| Formula | Symmetry | System | Theory | Remark | Result |
|---|---|---|---|---|---|
| beta-Si₃N₄ | P6₃/m | silicon vacancy neighboring a carbon dopant on a silicon site, charge 0, spin 1, about C1 symmetry, nucleus: N with 1 N at 1.37 Å and 2 Si at 1.84 to 1.85 Å, 3.12 Å from the atom with the most spin | PBEsol on HSE06 geometries | the ground state is unsure | isotropic ¹⁴N hyperfine coupling a 13.2 MHz; axial ¹⁴N hyperfine coupling b (A∥ = a + 2b) 11.5 MHz; quadrupole coupling eQVzz/h of ¹⁴N 3.62 MHz; net spin on the atom (in its Voronoi cell) 0.429 electrons |
| AlCl₃ adsorbed on Si(111)-(1×1)-Cl with monolayer Cl termination of the top Si atoms | - | associative (non-dissociative) adsorption at 0.87 nm⁻² | HSE06-D3//r2SCAN+rVV10 | not checked against measurements; counts from the monomer, though the vapour can be largely dimers | adsorption energy (negative if bound) -0.43 eV |
| bare Ru(0001) vs. methylated a-SiO₂ as a SiOCH model (2.8 nm⁻² Si-CH₃, 1.4 nm⁻² OH) | - | initial uptake of RuO4 after the inhibitor C6H6 (100 Pa; a full layer wherever it stays), precursor pressure of 10 Pa | transition-state theory on optB88-vdW//r2SCAN+rVV10 (no better than guessing on published processes) | r2SCAN+rVV10 missed its lab check on sticking probabilities; first steps on ideal surfaces, not a film's selectivity; one patch of a glass that a learned potential made; the slab may have a lower form; this approach missed its lab check on selectivity; uptake on Ru(0001) may be too high; uptake on SiOCH may be too low | log10 of the uptake rate on Ru(0001) over that on SiOCH (150 °C) 12.0 |
| gas-phase dissociation RuCpCl → RuCl + Cp | - | - | B2GP-PLYP-D3(BJ)//ωB97X-D3(BJ) | not checked against measurements | bond dissociation energy at 0 K 4.77 eV |
| the reaction HCN* → CN* + H* on Si-terminated Mo5Si3(110) | - | - | rev-vdW-DF2 | a much lower path may exist | C-H distance in the transition state (breaking bond) 1.39 Å; magnitude of the transition state's imaginary frequency (rigid slab) 512 cm-1; net Bader charge on the adsorbate in the transition state -0.78 e; zero-point correction to the forward barrier -0.13 eV |
| amorphous In-Ga-Zn oxide (In:Ga:Zn = 4:2:3) | - | O atom (of a hydroxyl; neighbours Zn at 2.02 Å (which has 4 O), In at 2.29 Å (6 O), Zn at 2.32 Å (5 O); H at 0.970 Å; 0.97 Å from the defect) at interstitial H (charge +1; as a hydroxyl; nearest metals Zn at 2.3 Å, Zn at 2.6 Å, Zn at 2.7 Å, In at 2.8 Å and In at 2.8 Å) | r2SCAN with half a core hole | such values missed their lab check; a learned potential made the glass | shift of the onset of the O K-edge absorption (relative to the same atom without the defect) 2.38 eV; shift of the centroid of the O K-edge absorption (relative to the same atom without the defect) 1.21 eV |
| CH₃C(CH)(CH₃)N* dissociation to CH₃C(CH)CH₃* + N* over the hexagonal MoSi₂(101̄1) surface with Si termination | - | - | r2SCAN+rVV10//rev-vdW-DF2 | the same calculation in rev-vdW-DF2 missed its lab check | activation barrier from the adsorbed reactant 1.02 eV |
| clean (110) surface of molybdenum | - | reaction PhCOOH → C7H5O2* + H* (by O-H scission; PhCOOH = benzoic acid), 1.12 nm² periodic slab, gas held at 10 Pa | transition-state theory on optB88-vdW//r2SCAN+rVV10 | r2SCAN+rVV10 missed its lab check on sticking probabilities | log10 of the net rate per site in s⁻¹, ignoring competing reactions (150 °C) 4.4; log10 of the net rate per site in s⁻¹, ignoring competing reactions (250 °C) 4.3; log10 of the net rate per site in s⁻¹, ignoring competing reactions (350 °C) 4.3; log10 of the net rate per site in s⁻¹, ignoring competing reactions (450 °C) 4.2 |
| glassy InGaZnO₄ | - | Zn atom (bonded to 4 O at 1.92 to 2.11 Å), quenched, defect-free, sample ID 1 | HSE06 on r2SCAN geometries | such values missed their lab check; a learned potential made the glass | quadrupole coupling C_Q of ⁶⁷Zn 17.2 MHz |
| Al(CH₃)Br* → Al(CH₃)* + Br* on the Al-terminated Al₃Ti(110) surface | - | - | r2SCAN+rVV10//rev-vdW-DF2 | the same calculation in rev-vdW-DF2 missed its lab check; the top lies below the separated reactants or products | activation barrier from the adsorbed reactant 0.16 eV |
| cubic Ta | Im3̄m | vacancy-mediated migration of silver, on the Ta sublattice, in a pair with one Ta vacancy | r²SCAN | - | Bader charge of Ag (in the lowest state) -1.15 e; magnetic moment of Ag (in the lowest state) 0.0 μB; relaxation volume (in the lowest state) -8.8 Å³; shortest Ag-Ta distance (in the lowest state) 2.89 Å |
| N on Se's site in free-standing monolayer InSe | - | - | dielectric-dependent range-separated hybrid r2SCAN | - | most stable charge with Fermi level in mid gap 0.00 e; highest stable charge 1 e; lowest stable charge -1 e |
| thermal ALD of RhSi on Si-terminated MnP-type RhSi(011) (axes b < a < c) from [RhCl(PF3)2]2, then SiHCl3, then H2 | - | doses: 10 Pa for 2 s then 100 Pa for 10 s then 100 Pa for 10 s, with 5 s purges | a mean-field microkinetic model on rev-vdW-DF2 (worse than guessing on published processes) | this model missed its lab check; growth from the precursor alone may be false; some by-products' volatility is assumed; saturation is unsure, as dense layers rebuild the surface; no growth of RhSi, with solid Rh2P favoured; that may be false, as this functional puts deposition too far uphill; not yet steady | net Rh growth per cycle (200 °C) 0.039 atoms/nm²; net Si growth per cycle (200 °C) 0.015 atoms/nm² |
| ZrBr4 adsorbed on hydroxylated α-Al2O3(0001), with 15.3 bridging OH per nm² | - | coverage 0.73 per nm², intact | rev-vdW-DF2//r2SCAN+rVV10 | not checked against measurements | adsorption energy (negative if bound) -2.47 eV |
| fluorinated bixbyite In₂O₃(111) at a coverage of 10.1 F atoms nm⁻² | - | surface F atom (bonded to 2 In; 0.5 Å below the surface's top heavy atom; one of 9 alike) | HSE06 ΔSCF on r2SCAN+rVV10 geometries | its lab check passed, but had no case like this; one of several forms of this termination | core-level F 1s binding energy (from the vacuum level, calibrated to one measured line) 690.23 eV |
| the gas-phase reaction P(OiPr)3 + NH3 → P(NH2)(OiPr)2 + iPrOH | - | - | PBE0-D3(BJ) | not checked against measurements | reaction enthalpy at 298 K 38.7 kJ/mol; reaction entropy at 298 K and 1 bar 39 J/(mol K) |
| clean (110) surface of tungsten | - | NH3 adsorbed on a full inhibitor layer of aniline (bound by aniline → C6H6N* + ½ H2; 2.0 per nm²), 1.48 nm² periodic slab, gas held at 10 Pa | transition-state theory on optB88-vdW//r2SCAN+rVV10 | r2SCAN+rVV10 missed its lab check on layers' densities and losses; the reference surface relaxed to a lower form | log10 of the equilibrium fractional coverage by the intact molecule, ignoring reactions (250 °C) -6.2 |
| a-InGaZnO (In:Ga:Zn = 5:1:6) | - | O atom (bonded to 4 In; 2.62 Å from the defect) at an O vacancy (charge 0; the missing O was bonded to 4 In; nearest metals In at 1.5 Å, In at 2.1 Å, In at 2.2 Å, In at 2.6 Å and Zn at 3.7 Å) | HSE06 on r2SCAN geometries | such values missed their lab check; a learned potential made the glass | quadrupole coupling C_Q of ¹⁷O 3.13 MHz |
| Al(CH₃)F₂ adsorbed on the Al/Ni termination of NiAl(110) | - | - | rev-vdW-DF2 | this method missed its lab check | adsorption energy (negative if bound) -1.74 eV; formation energy (against Al(s), CH4(g), HF(g) and H2(g)) -3.79 eV |
| cubic MgO | Fm3̄m | (110) facet, step-cut slab, t = 16.3 Å, 2D cell 4.20 × 5.93 Å, O atom nearest the vacuum | r²SCAN | - | Bader charge -1.66 e; shortest O-Mg distance 2.02 Å |
| reaction Ta((CH3)3CN)(N(CH3)2)3(NH)* → Ta((CH3)3CN)(N(CH3)2)3* + NH* on N-terminated ε-TaN(10-11) | - | - | optB88-vdW//rev-vdW-DF2 | this method puts whole depositions too far uphill | reaction energy (each species adsorbed separately) -0.66 eV |
| aqueous cleavage of the Ge-N bond of Ge(OH)3-NHGeH3 (a cluster model of germanium oxynitride) by HCl | - | extra explicit H2O: 3, etchant: 1 mol/L, preassociated, mechanism: associative | LC-ωPBE-D3(BJ)/SMD//B3LYP-D4 | this method missed its lab check; the change with temperature is unreliable | log10 of the Eyring rate per bond in s⁻¹ (80 °C, 1 mol/L of preassociated etchant) 7.0 |
| electron-attachment-induced cleavage of vapor-phase SbCl₂ into neutral SbCl and the atomic chlorine anion | - | - | B2GP-PLYP-D3(BJ)//ωB97X-D3(BJ) | not checked against measurements | thermochemical threshold energy at 0 K -0.34 eV |
| the gas-phase dissociation AlH2Br → AlH2 + Br | - | - | CCSD(T)//ωB97X-D3(BJ) | not checked against measurements | bond dissociation energy at 0 K 4.42 eV |